Calculated properties

ScZrSnC (112̄0) (P6̄m2, No. 187), t_film = 8.3 Å / HSE06 (remark: doubtful: it includes the strain energy of another functional's geometry) / surface energy σ: 1.91 J m⁻²
La8AgCu2 (C2/m), (110) surface, 5.0 Å film / PBEsol / surface energy σ: 0.89 J m⁻²
In₃Al₂P₃As₂ (100) (Imm2, No. 44), t_film = 4.1 Å / PBEsol / surface energy σ: 0.59 J m⁻²
Bi2Te2Se (P21/m), (010) surface, 10.8 Å film / BLYP (remark: doubtful: it includes the strain energy of another functional's geometry) / surface energy σ: 0.04 J m⁻²
NbP₂ (010) (C2/m, No. 12), t_film = 8.1 Å / PET-OMat-S (machine-learned potential) / surface energy σ: 1.64 J m⁻²
Y₂SnN (101̄0) (P6₃/mmc, No. 194), t_film = 15.1 Å / r2SCAN / surface energy σ: 1.50 J m⁻²
Sr2Cu2HfSe5 (C2/m), (010) surface, 4.0 Å film / r2SCAN+SOC (remark: doubtful: it includes the strain energy of another functional's geometry) / surface energy σ: 0.43 J m⁻²
Cs₂InBiI₆ (101̄0) (R3̄, No. 148), t_film = 7.7 Å / r2SCAN+D3(BJ) / surface energy σ: 0.19 J m⁻²
FeSeS (P21/c), (010) surface, 11.0 Å film / r2SCAN+rVV10 / surface energy σ: 1.49 J m⁻²
Ti₂Co₂Pd (101) (P4/mbm, No. 127), t_film = 9.3 Å / HSE12s (remark: doubtful: it includes the strain energy of another functional's geometry) / surface energy σ: 2.54 J m⁻²
TaRu₅Si₄ (110) (P4/mmm, No. 123), t_film = 8.2 Å / PET-OMAD-S (machine-learned potential) / surface energy σ: 2.16 J m⁻²
SrNiCu₂ (101̄0) (R3̄m, No. 166), t_film = 3.6 Å / WC / surface energy σ: 1.72 J m⁻²
HfAu₄Ga (100) (Cmmm, No. 65), t_film = 7.3 Å / PBEsol / surface energy σ: 1.16 J m⁻²
SrCa4S5 (C2/m), (110) surface, 11.4 Å film / HSE06 / surface energy σ: 1.07 J m⁻²
Ni3Sb (I4/mmm), (100) surface, 3.7 Å film / LDA (remark: doubtful: it includes the strain energy of another functional's geometry) / surface energy σ: 1.99 J m⁻²
TaCu₂ (112̄0) (P6/mmm, No. 191), t_film = 6.3 Å / vdW-DF3-opt1 (remark: doubtful: it includes the strain energy of another functional's geometry) / surface energy σ: 2.53 J m⁻²